monoclinic Ru5Pt7 (Cm, No. 8), Ni(Pt) (site 1 of 7), on 1 of 21 sublattice sites | hybrid DFT (HSE06) | near-Fermi-level density of states (DOS, window half-width ≈ 0.4 eV) 0.700 states/eV per atom
monoclinic SrIn2I4 (C2/m, No. 12), Se(I) (3-fold site), on 1 of 20 sublattice sites | rVV10 (remark: doubtful: the moment doesn't fit the electron count, so bands are partly filled on this k-mesh) | net spin magnetization integrated over the cell 0.750 μ_B | maximum local spin moment 0.183 μ_B
triclinic Ba2Sb2As3P (P1, No. 1) | LAK | near-Fermi-level density of states (DOS, window half-width ≈ 0.4 eV) 0.052 states/eV per atom
monoclinic Ag3PTe2S2 (Pc, No. 7) | PET-OMat-S (machine-learned potential) | Debye temperature ΘD from the average sound velocity 161.9 K